At the DD-r²SCAN level, Mn on Si's site in zinc-blende SiGe (F-43m) (an ordered alloy, net spin 4 μB at charge -1 and 5 μB at charge -2) shows a configuration coordinate displacement ΔQ for the -1/-2 transition of 1.86 amu^½ Å and a maximum displacement of any atom between the q = -1 and q = -2 geometries of 0.07 Å.